{"compound": "Bi6CaSr", "space_group": "P4/mmm", "method": "r²SCAN", "lattice parameter a [Å]": 4.998, "length of lattice vector c [Å]": 10.09}
{"compound": "BaAl2Ge2", "space_group": "I4/mmm", "system": "(101) surface, 8.1 Å film", "method": "LDA", "remark": "doubtful: it includes the strain energy of another functional's geometry", "surface formation energy [J m⁻²]": 0.86}